Calculated properties

According to DFT-LDA, ZnCuSi (space group F-43m) has a cell volume per atom of 14 Å3/atom.
According to optB86b-vdW, CsSnSb (space group P3m1) has a cell volume per atom of 41 Å3/atom.